Q: What does DFT-LDA give for an Ir_Co center (6-fold site) in hafnium cobalt germanide (Hf4Co7Ge6) [No. 229] (1 of 14 replaced) (remark: doubtful: it includes the strain energy of another functional's geometry)?
A: The substitution energy E_sub is -0.6 eV.

Task: estimate the optB86b-vdW result for a Ge_Sn center in thallium tin sulfide (Tl2Sn2S3) [No. 15] (1 of 8 replaced) (remark: doubtful: it includes the strain energy of another functional's geometry).
Answer: substitution energy E_sub 0.4 eV

Task: estimate the BLYP result for a Si_Pd center in δ-Pd2Al3 [No. 164] (1 of 18 replaced) (remark: doubtful: it includes the strain energy of another functional's geometry).
Answer: substitution energy E_sub 2.8 eV

Q: What does HSE06 hybrid DFT give for an Au_Hg center in magnesium mercury zinc sulfide (MgHgZnS3) [No. 5] (1 of 5 replaced) (remark: doubtful: it includes the strain energy of another functional's geometry)?
A: The substitution energy E_sub is 1.6 eV.

Task: estimate the PET-MAD-S 1.6+D3(BJ) (machine-learned potential) result for As substituting for S (site 1 of 3) in MgZn5S3Te3 [P3m1] (1 in 9).
Answer: substitution energy E_sub 1.8 eV

Q: What does MACE-MPA-0 (machine-learned potential) give for Al substituting for Zn (site 5 of 5) in Mg2Zn5S6Se [R3m] (1 in 15)?
A: The substitution energy E_sub is -0.3 eV.

Q: What does AM05 give for an As_Si center in scandium palladium aluminum silicide (Sc3PdAl3Si2) [No. 157] (1 of 6 replaced) (remark: doubtful: it includes the strain energy of another functional's geometry)?
A: The substitution energy E_sub is -0.2 eV.

Task: estimate the PET-OMAD-S (machine-learned potential) result for a Ge_Sn center in Nb6FeSn2 intermetallic [No. 157] (1 of 6 replaced).
Answer: substitution energy E_sub -0.9 eV